Task: estimate the r2SCAN+rVV10//rev-vdW-DF2 result for acac(ads) + NH3(ads) → Hacac(ads) + NH2(ads) on Rh(100) (Hacac: acetylacetone (enol), acac: acetylacetonate) (remark: not checked against measurements).
Answer: Δ_rE for separately adsorbed species -0.24 eV